SiO₂(0001) (α-quartz, 9.7 geminal silanols/nm²), Si atom (in SiH3; bonded to 3 H, and to O of the surface) of the adsorbed product of the step O-H* + SiH3(NiPr2) → O-SiH3* + HNiPr2, coverage = 0.70/nm2
functional: HSE06 ΔSCF on r²SCAN+rVV10 geometries
remark: not checked against measurements; the product may have lower forms
ΔE_B(Si 2p3/2) relative to gaseous SiH₃(NiPr₂) (reference Si bound to 3 H and N): 0.95 eV

Sr and Ge co-doped wurtzite AlN (12.5% and 12.5% of cation sites, respectively), stress-free, Al₃₆Sr₆Ge₆N₄₈ SQS supercell, one configuration
functional: HSE06 on r²SCAN+rVV10 geometries
remark: this method missed its lab check
theoretical energy band gap (counting any defect levels): 2.57 eV

Si, copper–germanium complex (Cuᵢ–Ge_Si), total spin moment of 0 μB in the +1 charge state and 1 μB in the 0 charge state
functional: HISS
remark: depends on the cell's size
ΔQ in the one-dimensional configuration coordinate diagram (+1/0): 0.23 amu^½ Å
maximum displacement of any atom between the q = +1 and q = 0 geometries: 0.01 Å

h-BN [P63/mmc], Si on B's site, at the measured lattice, charge 0, spin 1/2, about C3v symmetry, nucleus: B with 3 N at 1.44 to 1.45 Å, 4.4 Å from the atom with the most spin, mean of 3 alike
functional: HSE06
remark: in a test radical the isotropic part was over 25% off the all-electron value
boron-11 hyperfine tensor eigenvalue closest to zero: 0.08 MHz
intermediate-magnitude principal value of the ¹¹B hyperfine tensor: -0.23 MHz
¹¹B principal hyperfine component A_zz (largest in magnitude): 0.59 MHz
part of the ¹¹B hyperfine constant a_iso due to core-electron spin polarization: -0.14 MHz

bare Ta(110), surface Ta atom (bonded to 10 Ta, and to Zn of the adsorbate; level with the adsorbate-free surface's top heavy atom; one of 3 alike) beside reacted ZnEt2 (split into C2H5Zn (on Ta) and C2H5 (on Ta)), coverage 0.81 per nm²
functional: r²SCAN ΔSCF on r²SCAN+rVV10 geometries
remark: its lab check passed, but had no case like this; other products may be lower
Ta 4f7/2 BE (vs. E_F, one-point calibration to experiment): 21.88 eV
ΔBE(Ta 4f7/2) vs. the substrate peak: 0.31 eV
initial-state contribution to the Ta 4f7/2 core-level shift relative to the substrate peak: 0.42 eV
Ta 4f7/2 core-level shift from the substrate line (final-state part only): -0.11 eV

amorphous InGaZnO_x (In/Ga/Zn molar ratio 2/3/1), Ga atom (bonded to 4 O; 3.59 Å from the defect) at an O vacancy holding one H (charge -1; as H on metal; the missing O was bonded to 3 In and 1 Ga; nearest metals Ga at 2.0 Å, In at 2.3 Å, In at 2.3 Å, In at 2.4 Å and Ga at 2.8 Å)
functional: r²SCAN
remark: such values missed their lab check; a learned potential made the glass; it may ionize in a larger cell; metals trap two of the electrons, and in HSE06 such forms are almost never as stable as charge +1; includes a lasting rearrangement of the glass
⁷¹Ga NMR quadrupolar coupling parameter C_Q: -7.6 MHz
EFG tensor asymmetry: 0.63

monoclinic HfO₂, silicon–niobium complex (Si_Hf–Nb_Hf), most stable geometry for each charge state
functional: HSE06
remark: not checked against measurements
V_rel (q = +1, E_F = VBM): -5.3 Å³
relaxation volume (charge state +1, electron reservoir at the CBM): -5.2 Å³
gradient of formation energy against tensile biaxial strain, (001) plane, charge +1, p-type limit (E_F at VBM): 165 meV/%
strain coefficient of the formation energy for uniaxial stress along [100], tension positive, charge state q = +1, E_F = VBM: 34 meV/%

CdTe:Sb (F-43m, N_Sb = 9.0×10²⁰ cm⁻³, 6.25% of Te sites), periodic doping, neutral charge state, lattice vectors held at pristine r2SCAN+rVV10 values, SOC off
functional: TASK on r²SCAN geometries
remark: not checked against measurements
theoretical undoped band-gap energy E_g0: 1.981 eV